r2SCAN+U run on CsFeGaF6 (C2) finished: energy of formation = -2.9 eV per atom
r2SCAN+rVV10 run on KBaBi (P63/mmc) finished: mean Bader basin volume (K) = 24.2 Å³, mean Bader basin volume (Ba) = 32.4 Å³, mean Bader basin volume (Bi) = 63.3 Å³
r²SCAN run on La2AuZn16 (R3m) finished: volume = 16 Å³ per atom
r²SCAN run on KEuPd4 (F-43m) finished: interband ε2 (3 eV) = 9.5, interband ε2 (5 eV) = 5.3
r²SCAN run on Cu3GeSe2S2 (Fmm2) finished: resistivity times mean free path along worst axis = 25.0 ×10⁻¹⁶ Ω m²
r²SCAN run on Hf2CoCuSn2 (P3m1) finished: resistivity times mean free path along worst axis = 270 ×10⁻¹⁶ Ω m²
r2SCAN+U+rVV10 run on Li4MnI6F (F-43m) finished: nearest neighbours (Li–F) = 1.91 Å, nearest neighbours (Li–I) = 2.78 Å, nearest neighbours (Mn–I) = 2.82 Å
r2SCAN+rVV10 run on Rb2Ag2NpS4 (C2/m) finished: mean Bader basin volume (Rb) = 27.0 Å³, mean Bader basin volume (Ag) = 18.9 Å³, mean Bader basin volume (Np) = 19.1 Å³, mean Bader basin volume (S) = 28.7 Å³
r²SCAN run on LiSnRuO4 (Imma) finished: volume = 11 Å³ per atom
r²SCAN run on Cs2GeI2Br4 (I4/mmm) finished: r2SCAN gap without the coupling = 0.33 eV
r²SCAN run on YPt (Cmcm) finished: plasma frequency = 5.00 eV, rms Fermi velocity = 5.60 ×10⁵ m/s, resistivity times mean free path = 11.7 ×10⁻¹⁶ Ω m², lowest plasma frequency = 3.84 eV, highest plasma frequency = 5.95 eV, resistivity times mean free path along best axis = 8.68 ×10⁻¹⁶ Ω m²
r2SCAN+U run on Ba2NiIr3O12 (C2/m) finished: quadrupole coupling size (Ni) = 4.07 MHz, highest NQR line (Ni) = 2.11 MHz
r2SCAN+U run on SrAgCoF6 (P42nm) finished: distance to the next valence band of its spin = 0.00 eV
r²SCAN run on Be2GeO4 (R-3) finished: distance to the next valence band = 0.00 eV
r²SCAN run on KTlGeF6 (P312) finished: volume = 19 Å³ per atom
r²SCAN run on SrAuIn5 (P4/mmm) finished: colour CIELAB (L*) = 88, colour CIELAB (a*) = 1, colour CIELAB (b*) = 3, colour CIELAB (C*) = 3